r2SCAN+rVV10 gives LiScU₂O₄Cl₈ [P1̄, #2] a mass per unit volume of 4.10 g/cm^3, an E_compound − E_competing phases of 13 meV atom⁻¹ and a cohesive energy Ec of 5.02 eV per atom.